crystal, space group, functional, result
ordered Na₀.₅Li₀.₅N₃, Pnma, "HSE06, on the structure from r2SCAN+rVV10, of the electrons alone, at long wavelengths", birefringence Δn calculated with HSE06 0.430; refractive index from the HSE06 hybrid functional 1.546
ZnBe₂As₂, P4̄m2, r2SCAN, E_f -0.2 eV per atom
V₂LiO₄ spinel, -, SCAN, total magnetic moment per atom 0.4 μB/atom
D03 WTa₃, -, r2SCAN, shear elastic modulus 75 GPa; modulus of elasticity 202 GPa